Relaxed structures from a DFT study of these cases:
- HfCl4 adsorbed on a full inhibitor layer of CF3C2H4SH (bound by CF3C2H4SH → C3H4SF3* + ½ H2; 6.1 per nm²) on bare W(110)
- the reaction HfCl4 → HfCl3* + Cl* at a full inhibitor layer of CF3C2H4SH (bound by CF3C2H4SH → C3H4SF3* + ½ H2; 6.1 per nm²) on bare W(110)
- the reaction [C3H4F3S]* + HfCl4 → Cl* + [C3H4F3S]HfCl3 at a full inhibitor layer of CF3C2H4SH (bound by CF3C2H4SH → C3H4SF3* + ½ H2; 6.1 per nm²) on bare W(110)
- HfCl4 adsorbed on a full inhibitor layer of CF3C2H4SH (bound by CF3C2H4SH → C3H4SF3* + ½ H2; 6.1 per nm²), less one molecule per cell, on bare W(110)
- the reaction [C3H4F3S]* + HfCl4 → Cl* + [C3H4F3S]HfCl3 at a full inhibitor layer of CF3C2H4SH (bound by CF3C2H4SH → C3H4SF3* + ½ H2; 6.1 per nm²), less one molecule per cell, on bare W(110)

They can include metastable forms and reference structures, such as a clean host or a free molecule. Learned potentials proposed many of the starting structures, and made any amorphous part.

A slab (C27Cl4F27H36HfS9W84), relaxed in r2SCAN+rVV10 with the first 42 atoms held:
188
Lattice="12.9382 0 0 -5.9863 11.47 0 0 0 32.5" pbc="T T F"
W 3.862 0.273 6
W 11.586 0.819 6
W 6.373 1.365 6
W 1.159 1.912 6
W 8.883 2.458 6
W 3.669 3.004 6
W -1.545 3.55 6
W 6.179 4.096 6
W 0.965 4.643 6
W 8.69 5.189 6
W 3.476 5.735 6
W -1.738 6.281 6
W 5.986 6.827 6
W 0.772 7.374 6
W 8.497 7.92 6
W 3.283 8.466 6
W -1.931 9.012 6
W 5.793 9.558 6
W 0.579 10.104 6
W -4.635 10.651 6
W 3.09 11.197 6
W 0 0 8.235
W 7.724 0.546 8.235
W 2.51 1.092 8.235
W 10.235 1.639 8.235
W 5.021 2.185 8.235
W -0.193 2.731 8.235
W 7.531 3.277 8.235
W 2.317 3.823 8.235
W 10.042 4.37 8.235
W 4.828 4.916 8.235
W -0.386 5.462 8.235
W 7.338 6.008 8.235
W 2.124 6.554 8.235
W -3.09 7.101 8.235
W 4.635 7.647 8.235
W -0.579 8.193 8.235
W 7.145 8.739 8.235
W 1.931 9.285 8.235
W -3.283 9.832 8.235
W 4.441 10.378 8.235
W -0.772 10.924 8.235
W 3.853 0.272 10.461
W 11.578 0.818 10.483
W 6.367 1.354 10.474
W 1.161 1.915 10.483
W 8.878 2.462 10.471
W 3.662 2.999 10.479
W -1.548 3.555 10.477
W 6.173 4.093 10.462
W 0.953 4.646 10.451
W 8.69 5.186 10.476
W 3.469 5.726 10.473
W -1.746 6.288 10.462
W 5.986 6.824 10.47
W 0.782 7.373 10.457
W 8.503 7.923 10.466
W 3.273 8.47 10.46
W -1.93 9.023 10.472
W 5.795 9.554 10.47
W 0.574 10.115 10.47
W -4.652 10.675 10.454
W 3.095 11.202 10.468
W 5.02 2.167 12.639
W -0.197 2.733 12.62
W 4.843 4.914 12.631
W 7.339 5.998 12.65
W -0.567 8.16 12.616
W 7.185 8.758 12.625
W -3.262 9.795 12.622
W 4.458 10.367 12.648
W 7.712 0.53 12.671
W 2.527 1.074 12.663
W 10.257 1.617 12.675
W 7.544 3.257 12.669
W 2.326 3.844 12.689
W 10.037 4.391 12.689
W -0.374 5.473 12.665
W 2.144 6.55 12.656
W -3.098 7.053 12.673
W 4.665 7.636 12.659
W 1.974 9.274 12.669
W -0.743 10.929 12.711
W -5.935 11.444 12.699
S -2.219 8.576 14.413
S 3.953 3.556 14.481
S 6.26 7.424 14.483
S 10.887 0.275 14.621
S 0.342 4.163 14.576
S 2.588 7.952 14.637
S 8.919 3.392 14.667
S 0.626 11.107 14.705
Cl 1.422 0.589 14.834
H 5.096 1.08 15.922
H -1.159 2.741 15.893
H 7.436 4.832 15.93
H 4.679 5.394 15.91
H 0.889 6.751 15.927
H 6.878 9.305 15.922
H 6.766 1.695 16.011
H 9.099 5.458 15.959
H 0.726 8.53 16.026
H 3.291 10.519 15.995
C 6.139 0.803 16.084
H 9.084 0.821 16.115
C -0.713 3.721 16.066
H -1.491 4.486 16.082
C 3.971 4.576 16.055
C 8.486 4.561 16.06
H 2.954 4.976 16.084
C 1.423 7.691 16.074
C 6.244 8.429 16.069
H 5.198 8.741 16.129
C 3.814 11.468 16.122
H -3.726 8.984 16.204
C -2.635 8.95 16.189
H -2.261 9.965 16.341
H -2.473 6.968 17.065
H -0.979 7.901 17.109
H 6.151 6.605 17.224
C 6.655 7.571 17.245
C -2.062 7.971 17.191
C 10.711 0.032 17.335
H 11.33 0.93 17.33
H 3.698 2.796 17.252
H 0.877 2.934 17.302
H 5.345 3.429 17.267
C 4.293 3.712 17.255
C 0.185 3.777 17.285
C 8.742 3.793 17.343
H 0.772 4.696 17.282
H 2.982 6.882 17.341
H 7.728 7.384 17.255
C 2.283 7.717 17.324
H -0.203 10.558 17.342
H 5.405 10.653 17.344
C 6.346 0.021 17.368
H 8.167 2.867 17.362
H 9.791 3.517 17.432
H 2.877 8.63 17.361
H 1.406 11.226 17.506
Cl 1.423 0.634 18.626
C 5.902 0.739 18.614
F 4.567 0.97 18.591
C -0.575 3.781 18.586
C 3.996 4.413 18.559
C 8.369 4.546 18.59
F 7.033 4.757 18.649
F 4.554 5.644 18.613
F 8.947 5.768 18.638
F 0.657 6.613 18.645
C 1.503 7.669 18.61
C 6.287 8.207 18.565
C -2.382 8.413 18.603
C 9.977 0.029 18.651
F 6.498 1.947 18.745
F -1.339 2.671 18.736
F 2.667 4.602 18.72
F -1.42 4.832 18.659
F 4.948 8.361 18.674
F 6.814 9.449 18.684
F 9.203 1.125 18.797
F -3.714 8.486 18.793
F 0.736 8.773 18.766
F 3.161 10.436 18.776
F -1.897 9.649 18.862
F -1.885 7.584 19.519
F 4.431 3.727 19.613
F 0.237 3.843 19.644
F 6.695 7.489 19.607
F 6.174 0.04 19.714
F 8.721 3.891 19.696
F 2.3 7.582 19.675
F 4.838 11.463 19.686
Hf 1.468 0.408 20.946
S 3.484 1.414 21.662
Cl -4.458 9.685 21.682
Cl -0.28 1.481 22.008
F 6.193 0.557 22.853
H -1.824 10.397 23.129
C 3.228 0.866 23.408
H 2.2 0.523 23.562
C -1.809 11.227 23.837
C 5.608 0.202 24.008
H 3.347 1.756 24.025
F 0.363 10.682 24.541
F 5.701 1.261 24.841
H -2.127 10.844 24.81

A slab (C27F27H36S9W84), relaxed in r2SCAN+rVV10 with the first 42 atoms held:
183
Lattice="12.9382 0 0 -5.9863 11.47 0 0 0 27.5" pbc="T T F"
W 3.862 0.273 6
W 11.586 0.819 6
W 6.373 1.365 6
W 1.159 1.912 6
W 8.883 2.458 6
W 3.669 3.004 6
W -1.545 3.55 6
W 6.179 4.096 6
W 0.965 4.643 6
W 8.69 5.189 6
W 3.476 5.735 6
W -1.738 6.281 6
W 5.986 6.827 6
W 0.772 7.374 6
W 8.497 7.92 6
W 3.283 8.466 6
W -1.931 9.012 6
W 5.793 9.558 6
W 0.579 10.104 6
W -4.635 10.651 6
W 3.09 11.197 6
W 0 0 8.235
W 7.724 0.546 8.235
W 2.51 1.092 8.235
W 10.235 1.639 8.235
W 5.021 2.185 8.235
W -0.193 2.731 8.235
W 7.531 3.277 8.235
W 2.317 3.823 8.235
W 10.042 4.37 8.235
W 4.828 4.916 8.235
W -0.386 5.462 8.235
W 7.338 6.008 8.235
W 2.124 6.554 8.235
W -3.09 7.101 8.235
W 4.635 7.647 8.235
W -0.579 8.193 8.235
W 7.145 8.739 8.235
W 1.931 9.285 8.235
W -3.283 9.832 8.235
W 4.441 10.378 8.235
W -0.772 10.924 8.235
W 3.85 0.268 10.472
W 11.572 0.824 10.465
W 6.369 1.357 10.472
W 1.155 1.911 10.474
W 8.877 2.463 10.473
W 3.663 3.001 10.473
W -1.549 3.558 10.477
W 6.174 4.094 10.462
W 0.951 4.642 10.455
W 8.687 5.183 10.476
W 3.472 5.728 10.47
W -1.741 6.286 10.465
W 5.986 6.826 10.473
W 0.782 7.37 10.456
W 8.507 7.93 10.477
W 3.273 8.471 10.46
W -1.931 9.02 10.48
W 5.793 9.552 10.468
W 0.576 10.114 10.468
W -4.644 10.667 10.461
W 3.095 11.201 10.467
W 5.028 2.173 12.638
W 4.841 4.908 12.633
W 7.325 5.99 12.65
W -0.555 8.168 12.617
W 7.167 8.735 12.63
W 7.719 0.533 12.676
W 2.542 1.08 12.662
W 10.267 1.614 12.663
W -0.185 2.726 12.652
W 7.548 3.254 12.673
W 2.331 3.822 12.654
W 10.035 4.38 12.695
W -0.37 5.451 12.673
W 2.14 6.546 12.651
W -3.115 7.028 12.659
W 4.657 7.633 12.66
W 1.978 9.275 12.664
W -3.256 9.8 12.709
W 4.459 10.373 12.659
W -0.724 10.936 12.689
W -5.946 11.452 12.652
S -2.184 8.392 14.411
S 3.906 3.552 14.493
S 6.229 7.423 14.503
S 0.236 4.156 14.647
S 2.565 7.966 14.635
S -4.433 11.357 14.571
S 10.849 0.304 14.655
S 8.878 3.444 14.694
S 0.592 11.135 14.714
H 4.601 5.479 15.841
H 5.03 1.105 15.905
H 1.998 1.866 15.94
H 7.326 4.88 15.888
H 8.967 5.56 15.921
H 6.863 9.364 15.859
H 6.68 1.765 15.966
H -1.426 2.958 15.991
C 3.924 4.644 16.029
C 8.382 4.646 16.039
H 0.883 6.778 15.953
C 6.219 8.502 16.044
H 0.691 8.558 16.016
H 3.219 10.585 16.023
C 9.712 0.075 16.127
C 6.081 0.858 16.066
H 8.985 0.888 16.074
C 1.43 0.953 16.121
C -0.913 3.914 16.109
H -1.641 4.725 16.054
H 2.895 5.009 16.061
C 1.401 7.73 16.08
H 5.178 8.83 16.094
H 0.363 1.182 16.177
C -2.535 8.848 16.169
H -3.617 8.978 16.188
H -2.062 9.826 16.27
H -2.549 6.911 17.153
H -0.98 7.715 17.172
C 6.627 7.683 17.25
C -2.054 7.879 17.227
H 2.997 0.031 17.295
C 1.916 0.161 17.316
H 3.76 2.884 17.27
H 5.36 3.617 17.282
C 4.294 3.835 17.252
C 8.647 3.915 17.342
C -0.039 3.996 17.345
H 0.55 4.912 17.332
H 6.119 6.719 17.256
H 7.698 7.491 17.264
C 2.269 7.794 17.322
H 2.855 8.713 17.329
H -4.529 10.642 17.34
C 6.326 0.112 17.366
C 10.595 0.168 17.358
H 11.154 1.104 17.356
H 8.098 2.974 17.371
H 0.665 3.168 17.387
H 9.7 3.665 17.437
H 2.976 6.967 17.35
H -0.21 10.641 17.377
H 5.338 10.83 17.382
H 1.391 11.326 17.472
C 3.934 4.537 18.541
C 1.579 0.79 18.646
C 5.923 0.843 18.619
C -0.792 4.008 18.649
F 2.599 4.728 18.634
C 8.257 4.668 18.584
F 6.918 4.857 18.646
F 4.486 5.772 18.618
F 8.809 5.903 18.629
C 1.511 7.777 18.623
C -2.362 8.441 18.602
C 6.263 8.352 18.554
C 9.852 0.135 18.67
F 4.584 1.039 18.667
F 6.483 2.071 18.705
F -1.603 5.085 18.732
F 0.666 6.722 18.707
F 4.928 8.529 18.654
F 6.81 9.589 18.658
F 0.247 0.937 18.796
F 9.047 1.212 18.807
F 2.112 2.028 18.773
F 11.346 2.924 18.792
F -3.693 8.592 18.775
F 0.742 8.881 18.76
F -1.827 9.674 18.762
F 3.062 10.52 18.777
F 4.32 3.854 19.613
F 6.658 7.648 19.61
F -1.908 7.673 19.584
F 2.022 0.054 19.664
F 10.682 0.118 19.712
F 6.267 0.168 19.714
F 0.028 4.036 19.698
F 8.621 4.025 19.691
F 2.327 7.721 19.674

A slab (C24Cl4F24H32HfS8W84), relaxed in r2SCAN+rVV10 with the first 42 atoms held:
177
Lattice="12.9382 0 0 -5.9863 11.47 0 0 0 32.5" pbc="T T F"
W 3.862 0.273 6
W 11.586 0.819 6
W 6.373 1.365 6
W 1.159 1.912 6
W 8.883 2.458 6
W 3.669 3.004 6
W -1.545 3.55 6
W 6.179 4.096 6
W 0.965 4.643 6
W 8.69 5.189 6
W 3.476 5.735 6
W -1.738 6.281 6
W 5.986 6.827 6
W 0.772 7.374 6
W 8.497 7.92 6
W 3.283 8.466 6
W -1.931 9.012 6
W 5.793 9.558 6
W 0.579 10.104 6
W -4.635 10.651 6
W 3.09 11.197 6
W 0 0 8.235
W 7.724 0.546 8.235
W 2.51 1.092 8.235
W 10.235 1.639 8.235
W 5.021 2.185 8.235
W -0.193 2.731 8.235
W 7.531 3.277 8.235
W 2.317 3.823 8.235
W 10.042 4.37 8.235
W 4.828 4.916 8.235
W -0.386 5.462 8.235
W 7.338 6.008 8.235
W 2.124 6.554 8.235
W -3.09 7.101 8.235
W 4.635 7.647 8.235
W -0.579 8.193 8.235
W 7.145 8.739 8.235
W 1.931 9.285 8.235
W -3.283 9.832 8.235
W 4.441 10.378 8.235
W -0.772 10.924 8.235
W 0.786 7.359 10.448
W -4.655 10.663 10.433
W 3.84 0.267 10.474
W 11.579 0.818 10.466
W 6.369 1.342 10.472
W 1.167 1.924 10.484
W 8.873 2.458 10.472
W 3.682 3.005 10.462
W -1.559 3.545 10.488
W 6.177 4.095 10.458
W 0.964 4.636 10.475
W 8.698 5.192 10.477
W 3.48 5.733 10.487
W -1.736 6.292 10.466
W 5.996 6.831 10.463
W 8.511 7.923 10.474
W 3.27 8.47 10.468
W -1.928 9.026 10.471
W 5.782 9.539 10.477
W 0.565 10.114 10.483
W 3.1 11.21 10.479
W 0.022 0.007 12.639
W 2.508 1.061 12.61
W 5.009 2.159 12.649
W -0.177 2.692 12.638
W 7.516 3.271 12.64
W 10.054 4.407 12.636
W 4.844 4.921 12.604
W 7.345 5.999 12.649
W 2.136 6.56 12.623
W -0.557 8.151 12.609
W 7.183 8.766 12.613
W 4.428 10.378 12.63
W 7.701 0.526 12.675
W -0.374 5.467 12.672
W -3.088 7.073 12.677
W 1.957 9.291 12.663
W -3.306 9.84 12.651
W 10.239 1.642 12.767
W 2.337 3.843 12.764
W 4.642 7.637 12.758
W -0.767 10.944 12.775
S -2.096 8.709 14.38
S 11.174 0.217 14.544
S 9.071 3.083 14.523
S 4.207 3.484 14.535
S 0.599 4.038 14.492
S 6.367 7.437 14.463
S 2.858 7.959 14.569
S 0.674 11.148 14.744
H 2.303 2.144 15.644
H 6.205 4.354 15.587
H 4.892 5.55 15.646
H 1.065 6.735 15.648
H 0.861 1.134 15.657
H -2.331 4.579 15.696
C 5.146 4.501 15.811
H 8.912 5.092 15.845
H 2.619 5.897 15.842
H 6.644 9.403 15.802
H 6.757 1.81 15.948
C 9.591 4.24 15.912
C 2.115 6.863 15.916
H 3.898 10.185 15.989
H 9.348 0.409 16.058
C 6.234 0.868 16.125
H 5.156 1.032 16.076
C 6.419 8.371 16.07
C 4.23 11.219 16.095
C 1.362 1.958 16.173
C 0.505 3.206 16.177
C -2.095 9.156 16.185
H -1.319 9.92 16.249
H -0.55 3 16.358
H -3.061 9.626 16.365
H 8.438 7.843 16.548
H 5.408 8.299 16.477
H -0.954 7.412 16.772
H 0.85 3.952 16.896
C 7.447 7.772 16.997
H -2.664 7.292 17.145
C -1.822 7.983 17.103
H 10.079 2.579 17.204
C 9.488 3.495 17.227
C 4.74 4.03 17.188
H 7.242 6.723 17.203
H 11.48 0.992 17.333
H 3.665 4.112 17.324
C 2.292 7.513 17.276
H 1.758 8.463 17.328
H 5.962 10.781 17.317
C 5.1 11.445 17.312
H 7.735 0.031 17.441
C 6.657 0.175 17.409
H 5.011 2.99 17.355
F 2.543 0.401 17.46
C 1.738 1.477 17.547
H 8.458 3.217 17.453
H 3.342 7.708 17.502
H 0.219 10.657 17.473
F -5.038 9.779 18.144
F -1.624 4.618 18.21
F 6.737 4.78 18.215
F 5.076 6.163 18.158
F 0.476 6.279 18.179
F 0.668 1.124 18.283
F 2.403 2.408 18.264
C 5.383 4.843 18.274
C 7.477 8.504 18.316
C 10.005 4.317 18.379
C 1.762 6.64 18.392
F 2.443 5.475 18.499
F 9.352 5.493 18.486
C -1.55 8.456 18.52
F -0.274 8.912 18.643
F 3.715 10.06 18.649
C 4.379 11.238 18.62
C 6.272 0.884 18.679
F 9.442 0.736 18.835
F 4.939 1.079 18.76
F 6.846 2.11 18.769
F 6.258 8.578 18.882
F -2.343 9.482 18.872
F 8.297 7.921 19.194
F -1.707 7.486 19.419
F 9.885 3.678 19.544
F 5.016 4.453 19.49
F 1.83 7.248 19.575
F 5.219 11.259 19.656
F 6.644 0.192 19.759
Cl 0.337 3.443 20.627
Cl -4.636 11.278 21.152
Cl 3.837 2.538 21.732
Hf 1.612 1.978 21.877
Cl 0.947 2.125 24.071

A slab (C24Cl4F24H32HfS8W84), relaxed in r2SCAN+rVV10 with the first 42 atoms held:
177
Lattice="12.9382 0 0 -5.9863 11.47 0 0 0 32.5" pbc="T T F"
W 3.862 0.273 6
W 11.586 0.819 6
W 6.373 1.365 6
W 1.159 1.912 6
W 8.883 2.458 6
W 3.669 3.004 6
W -1.545 3.55 6
W 6.179 4.096 6
W 0.965 4.643 6
W 8.69 5.189 6
W 3.476 5.735 6
W -1.738 6.281 6
W 5.986 6.827 6
W 0.772 7.374 6
W 8.497 7.92 6
W 3.283 8.466 6
W -1.931 9.012 6
W 5.793 9.558 6
W 0.579 10.104 6
W -4.635 10.651 6
W 3.09 11.197 6
W 0 0 8.235
W 7.724 0.546 8.235
W 2.51 1.092 8.235
W 10.235 1.639 8.235
W 5.021 2.185 8.235
W -0.193 2.731 8.235
W 7.531 3.277 8.235
W 2.317 3.823 8.235
W 10.042 4.37 8.235
W 4.828 4.916 8.235
W -0.386 5.462 8.235
W 7.338 6.008 8.235
W 2.124 6.554 8.235
W -3.09 7.101 8.235
W 4.635 7.647 8.235
W -0.579 8.193 8.235
W 7.145 8.739 8.235
W 1.931 9.285 8.235
W -3.283 9.832 8.235
W 4.441 10.378 8.235
W -0.772 10.924 8.235
W 0.791 7.361 10.442
W -4.652 10.663 10.445
W 3.84 0.268 10.474
W 11.581 0.818 10.473
W 6.369 1.344 10.471
W 1.168 1.924 10.487
W 8.876 2.458 10.473
W 3.683 3.004 10.46
W -1.558 3.545 10.488
W 6.176 4.096 10.46
W 0.963 4.637 10.467
W 8.697 5.189 10.475
W 3.48 5.729 10.494
W -1.739 6.296 10.454
W 5.995 6.828 10.467
W 8.508 7.925 10.474
W 3.274 8.468 10.467
W -1.931 9.027 10.468
W 5.786 9.539 10.478
W 0.565 10.116 10.474
W 3.101 11.211 10.477
W 2.503 1.057 12.614
W 5.012 2.159 12.64
W -0.179 2.683 12.645
W 7.519 3.274 12.647
W 10.056 4.406 12.638
W 4.848 4.917 12.62
W 2.144 6.569 12.628
W -0.557 8.164 12.597
W 7.178 8.758 12.616
W 4.43 10.374 12.631
W 0.019 0.001 12.652
W 7.701 0.526 12.671
W -0.376 5.473 12.651
W 7.351 5.998 12.65
W -3.08 7.074 12.663
W 1.953 9.291 12.651
W -3.304 9.841 12.667
W 10.239 1.637 12.772
W 2.337 3.848 12.77
W 4.649 7.633 12.754
W -0.763 10.944 12.768
S 0.562 4.1 14.442
S -2.085 8.638 14.373
S 9.056 3.109 14.535
S 4.12 3.435 14.518
S 6.38 7.404 14.488
S 11.126 0.2 14.564
S 2.846 8.005 14.561
S 0.67 11.133 14.734
H 0.972 6.843 15.567
H 10.462 4.728 15.718
H 4.706 5.523 15.67
H 5.994 4.301 15.766
H 8.73 5.105 15.847
H 7.173 9.314 15.78
H 0.401 1.464 15.884
C 9.475 4.31 15.927
C 4.921 4.472 15.873
H 2.51 6.023 15.926
C 2.002 6.989 15.901
H 9.277 0.466 16.044
H 5.144 1.061 16
H 6.772 1.78 15.958
H 2.034 2.111 15.976
C 6.575 8.439 16.039
H 3.76 10.223 15.981
C 6.21 0.854 16.097
C 4.132 11.242 16.095
C 0.472 3.591 16.223
C -1.878 8.45 16.212
H 5.548 8.746 16.244
C 1.029 2.196 16.4
H -0.797 8.445 16.352
H -0.58 3.655 16.5
H -2.266 7.458 16.452
H 1.021 4.343 16.791
H -3.618 9.595 16.837
H -2.128 10.526 16.783
C -2.544 9.544 17.02
H 8.228 7.484 17.077
H 10.098 2.711 17.238
C 9.417 3.564 17.244
C 4.368 4.006 17.202
H 6.702 6.625 17.2
C 7.149 7.616 17.172
C 2.087 7.719 17.227
H 1.621 8.706 17.158
H 11.405 0.963 17.347
H 3.288 4.151 17.252
C 4.978 11.437 17.334
C 6.551 0.139 17.393
H 4.564 2.948 17.367
H 8.414 3.184 17.449
H 0.114 10.616 17.412
H 5.802 10.726 17.379
H 7.625 0.003 17.496
H 3.12 7.861 17.547
C 1.114 1.799 17.852
F 1.331 0.478 17.967
F 0.073 6.758 18.011
F -1.851 4.883 18.271
F 4.637 6.079 18.297
C 1.373 6.963 18.32
C 9.819 4.431 18.411
F 6.301 4.702 18.387
C 4.95 4.761 18.366
F -0.019 2.088 18.528
F 2.116 2.424 18.504
F 9.03 5.518 18.517
F 1.906 5.731 18.511
C 6.882 8.261 18.512
C -2.339 9.288 18.501
C 6.07 0.846 18.628
F 4.721 0.996 18.611
F 7.511 9.455 18.614
F 3.421 10.201 18.641
C 4.198 11.309 18.621
F 6.591 2.09 18.733
F 5.566 8.519 18.687
F 9.344 0.89 18.792
F -1.022 9.236 18.812
F -2.868 8.104 18.865
F -2.885 10.234 19.263
F 4.503 4.303 19.533
F 7.28 7.5 19.529
F 1.421 7.606 19.486
F 9.756 3.767 19.568
F 6.387 0.184 19.741
F 4.999 11.267 19.684
Cl 0.868 0.283 21.293
Cl 1.043 4.052 21.264
Cl 4.171 1.991 21.796
Hf 1.909 2.128 22.191
Cl 1.547 2.161 24.461

A slab (C24F24H32S8W84), relaxed in r2SCAN+rVV10 with the first 42 atoms held:
172
Lattice="12.9382 0 0 -5.9863 11.47 0 0 0 27.5" pbc="T T F"
W 3.862 0.273 6
W 11.586 0.819 6
W 6.373 1.365 6
W 1.159 1.912 6
W 8.883 2.458 6
W 3.669 3.004 6
W -1.545 3.55 6
W 6.179 4.096 6
W 0.965 4.643 6
W 8.69 5.189 6
W 3.476 5.735 6
W -1.738 6.281 6
W 5.986 6.827 6
W 0.772 7.374 6
W 8.497 7.92 6
W 3.283 8.466 6
W -1.931 9.012 6
W 5.793 9.558 6
W 0.579 10.104 6
W -4.635 10.651 6
W 3.09 11.197 6
W 0 0 8.235
W 7.724 0.546 8.235
W 2.51 1.092 8.235
W 10.235 1.639 8.235
W 5.021 2.185 8.235
W -0.193 2.731 8.235
W 7.531 3.277 8.235
W 2.317 3.823 8.235
W 10.042 4.37 8.235
W 4.828 4.916 8.235
W -0.386 5.462 8.235
W 7.338 6.008 8.235
W 2.124 6.554 8.235
W -3.09 7.101 8.235
W 4.635 7.647 8.235
W -0.579 8.193 8.235
W 7.145 8.739 8.235
W 1.931 9.285 8.235
W -3.283 9.832 8.235
W 4.441 10.378 8.235
W -0.772 10.924 8.235
W 0.792 7.36 10.441
W -4.652 10.663 10.444
W 3.84 0.268 10.475
W 11.58 0.819 10.473
W 6.369 1.343 10.471
W 1.167 1.924 10.488
W 8.875 2.458 10.473
W 3.682 3.005 10.461
W -1.558 3.546 10.487
W 6.175 4.096 10.461
W 0.963 4.637 10.467
W 8.696 5.188 10.475
W 3.48 5.728 10.495
W -1.741 6.296 10.454
W 5.994 6.828 10.467
W 8.508 7.925 10.475
W 3.274 8.468 10.468
W -1.93 9.028 10.468
W 5.786 9.54 10.478
W 0.565 10.117 10.474
W 3.101 11.21 10.476
W 2.504 1.057 12.615
W 5.012 2.159 12.64
W -0.177 2.682 12.647
W 7.52 3.274 12.648
W 10.057 4.406 12.637
W 4.848 4.915 12.623
W 7.352 5.996 12.65
W 2.145 6.568 12.63
W -0.555 8.162 12.596
W 7.177 8.757 12.616
W 4.43 10.376 12.632
W 0.02 0 12.651
W 7.701 0.526 12.671
W -0.374 5.472 12.652
W -3.079 7.074 12.663
W 1.953 9.292 12.651
W -3.305 9.841 12.666
W 10.238 1.639 12.768
W 2.338 3.846 12.771
W 4.649 7.632 12.753
W -0.762 10.942 12.769
S 0.553 4.108 14.44
S -2.076 8.651 14.372
S 9.054 3.116 14.539
S 4.111 3.427 14.52
S 6.375 7.402 14.488
S 11.13 0.209 14.562
S 2.848 8.006 14.558
S 0.669 11.138 14.738
H 0.971 6.869 15.587
H 10.439 4.773 15.697
H 4.687 5.526 15.663
H 5.979 4.309 15.768
H 8.702 5.121 15.827
H 7.173 9.327 15.755
C 9.46 4.34 15.915
C 4.905 4.476 15.872
H 2.505 6.038 15.944
C 2.005 7.007 15.912
H 9.285 0.497 16.041
H 5.143 1.071 16.001
H 0.413 1.512 15.993
H 6.77 1.791 15.953
C 6.571 8.458 16.023
H 3.757 10.25 15.991
C 6.21 0.864 16.097
H 2.022 2.219 16.123
C 4.135 11.267 16.096
C 0.406 3.658 16.228
C -1.842 8.513 16.211
H 5.545 8.772 16.221
H -0.761 8.566 16.338
C 0.995 2.289 16.496
H -0.659 3.699 16.456
H -2.177 7.509 16.477
H 0.907 4.447 16.791
H -3.624 9.612 16.8
H -2.159 10.584 16.77
C -2.552 9.591 17.003
H 8.22 7.512 17.076
H 1.659 8.747 17.147
H 10.115 2.769 17.246
C 9.42 3.61 17.241
C 4.354 4.017 17.205
H 6.691 6.657 17.208
C 7.141 7.648 17.167
C 2.106 7.753 17.229
H 11.416 0.992 17.338
H 3.277 4.173 17.264
C 4.986 11.467 17.331
C 6.555 0.156 17.395
H 4.542 2.956 17.369
H 0.112 10.637 17.425
H 5.806 10.752 17.378
H 7.629 0.015 17.492
H 8.424 3.216 17.454
H 3.143 7.88 17.545
C 1.033 1.983 17.974
F 0.075 6.844 18.028
F 1.313 0.687 18.187
F -1.874 4.982 18.24
F 4.635 6.081 18.313
C 1.379 7.029 18.335
C 9.809 4.5 18.395
F 6.307 4.713 18.359
C 4.955 4.764 18.365
F 8.996 5.57 18.494
C 6.871 8.311 18.496
C -2.371 9.344 18.489
C 6.092 0.875 18.631
F 4.743 1.029 18.637
F -0.149 2.245 18.578
F 1.961 2.709 18.62
F 1.886 5.792 18.553
F 7.482 9.517 18.574
F 3.425 10.247 18.649
C 4.209 11.349 18.622
F 6.618 2.118 18.715
F 5.551 8.553 18.671
F 9.362 0.936 18.789
F -2.898 8.157 18.848
F -1.061 9.304 18.825
F -2.938 10.29 19.235
F 4.535 4.294 19.537
F 7.283 7.575 19.526
F 1.436 7.696 19.487
F 9.768 3.848 19.559
F 6.425 0.222 19.745
F 5.014 11.306 19.683
